InAl3Ga2As6 (P3m1) was studied in DFT-LDA (remark: doubtful: it includes the strain energy of another functional's geometry), where its ΔE_mix vs. P3m1 InGa5As6 and P3m1 InAl5As6 equals 0.984 meV atom⁻¹.

InAl4GaAs6 (P3m1) was studied in HSE06 hybrid DFT (remark: doubtful: it includes the strain energy of another functional's geometry), where its ΔE_mix vs. P3m1 InGa5As6 and P3m1 InAl5As6 equals 0.312 meV atom⁻¹.